Simulation summary

Formula, Symmetry, Case, Theory, Remark, Result, experiment
TlCuF3, I4/mcm, "neutral Tl vacancy, 30-atom cell", HSE, -, electronic DOS in a window of about ±0.4 eV centered on the Fermi energy 0.168 states/eV per atom, -
SrLaPd2As2, P-3m1, "(11-20) surface, 8.6 Å film", GGA-PBEsol, -, E_surf 1.2 J m-2, -
BrI3Mg2, Pm, "isolated sheet, 2-layer-thick film", DFT-LDA, -, VBM depth below vacuum 6.5 eV, -
rutile GeO2, P42/mnm, "Au_Ge, 1 in every 8 substituted", r2SCAN+rVV10, doubtful, net spin magnetic moment per cell 0.500 μB; highest spin magnetic moment among all atomic sites 0.220 μB, -
BaBi4Cl2O6, I4/mmm, -, r²SCAN, -, electronic DOS in a window of about ±0.4 eV centered on the Fermi energy 0.116 states/eV per atom, -
AsHfRh, Pnma, "v_As^0, 24-atom supercell", HSE, -, electronic DOS in a window of about ±0.4 eV centered on the Fermi energy 0.269 states/eV per atom, -
Sc5O2, C2/c, -, SevenNet-l3i5 (machine-learned potential), -, isotropic shear modulus μ (Hill approximation) 63.86 GPa; Hill Young's modulus E_H 166.8 GPa; ν_H 0.306, -
Co2Ni3, I4/mmm, -, PET-OMat-S (machine-learned potential), -, volume 11 Å3/atom, -
GeHf3, P1, "v_Hf^0 (next to 4 Ge), 32-atom supercell", GGA-PBEsol, -, electronic DOS in a window of about ±0.4 eV centered on the Fermi energy 0.905 states/eV per atom, -
CSc2, R-3m, "v_Sc^0, 36-atom supercell", HSE, -, electronic DOS in a window of about ±0.4 eV centered on the Fermi energy 0.388 states/eV per atom, -
InNi5, Cmmm, "(100) face, 3.6 Å thin film", HSE, doubtful, work function 4.2 eV, -
CoPt5, Cmmm, "(010) surface, 11.6 Å film", r²SCAN, -, calculated band gap 0.0 eV, -
Ni12Sb3V, P4/mmm, "Al_Ni (site 5 of 5), 8.33% Al-doped", r²SCAN, -, c-axis lattice parameter 15.00 angstrom; ⟨d⟩ from the doped site to its 12 NNs 2.659 angstrom; relative change in mean atomic volume 2.849 %, -
AuIn3Pd5, P63/mcm, "Cu_Pd (14-fold site), 1 in every 20 substituted", r2SCAN+SOC, -, electronic DOS in a window of about ±0.4 eV centered on the Fermi energy 0.342 states/eV per atom, -
AlCo2Si, -, "(110)-cut slab, thickness ≈ 8 Å, indices referred to the ordered cell, In substituted for the outermost Al", r²SCAN, doubtful, work function 4.5 eV, -
CaMgIn, P31m, "neutral Mg-on-In antisite (next to 3 Ca and 6 Mg), 27-atom cell", HSE, -, electronic DOS in a window of about ±0.4 eV centered on the Fermi energy 0.465 states/eV per atom, -
AtBr3Tl4, Cmmm, "Hg_Tl (next to 2 At and 4 Br), 1 in every 16 substituted", GGA-PBEsol, doubtful, net spin magnetic moment per cell 0.333 μB; highest spin magnetic moment among all atomic sites 0.115 μB, -
Ba2N3Nb, C2/c, -, PET-MAD-S 1.6 (machine-learned potential), -, volume 20 Å3/atom, -
4H-BaCrO3, -, "Lu_Ba (site 1 of 2), 1 in every 8 substituted", GGA-PBEsol, not the ground state, electronic DOS in a window of about ±0.4 eV centered on the Fermi energy 0.438 states/eV per atom; near-E_F spin polarization 90.09 %; net spin magnetic moment per cell 16.98 μB; highest spin magnetic moment among all atomic sites 2.160 μB, -
Ca2Ga3Ru, P63/mmc, "(10-10) face, 9.5 Å thin film", GGA-PBEsol, -, E_surf 0.9 J m-2, -
NiSb2Sn, P3m1, -, SevenNet-0 (machine-learned potential), doubtful: it relaxed to a cell whose proportions differ from the given one's by over 8%, bulk modulus B_0 50 GPa, -
Bi2CsPb2Rb, Imm2, -, PET-OMAD-S (machine-learned potential), -, softest optical mode frequency at q = 0 (negative if unstable) 32.71 1/cm, -
Al2O4Zn, Cmcm, -, GGA-PBEsol, -, static relative permittivity 16, "Al2O4Zn (spinel, Fd-3m): static permittivity = 8.5 (ceramic, microwave frequency)"
CdTe2Zn, Pmc21, "(010) face, 7.7 Å thin film", GGA-PBEsol, -, VBM depth below vacuum 5.2 eV, -
HfTa5Mo6, Immm, "(001) surface, 6.8 Å film", HSEsol, -, calculated band gap 0.0 eV, -
LaHfAu2Ga2, Amm2, "neutral Hf-on-Ga antisite, 24-atom cell, from the pure elements", PET-OMAD-S (machine-learned potential), -, formation energy 1.7 eV, -
CuO2Rb, Cmcm, "(100) face, 12.1 Å thin film", HSE, -, electron affinity (EA) 2.3 eV, -
Ga2Se2Te, I41md, "Cl_Te, 1 in every 8 substituted", DFT-LDA, doubtful: it includes the strain energy of another functional's geometry, substitution energy -0.2 eV, -
As5Ga4In, I-4m2, -, HISS+SOC, -, "calculated direct gap E_g,dir 1.241 eV", "Ga0.8In0.2As (alloy, F-43m): band gap = 1.13 eV (film, 300 K, direct; epitaxial single crystal on (100) GaAs, n = 1e17-1e18 cm-3, electroreflectance)"
Au2SnSb, R-3m, -, r2SCAN+SOC, -, electronic DOS in a window of about ±0.2 eV centered on the Fermi energy 0.460 states/eV per atom; mean Fermi velocity ⟨v_F⟩ 9.868 10⁵ m/s, -
Al3BaZn, I-4m2, -, MACE-MPA-0 (machine-learned potential), -, ΔE_f -0.2 eV/atom, -
AgBa2Cu, P21/m, -, MS-B86bl, -, electronic DOS in a window of about ±0.2 eV centered on the Fermi energy 0.735 states/eV per atom, -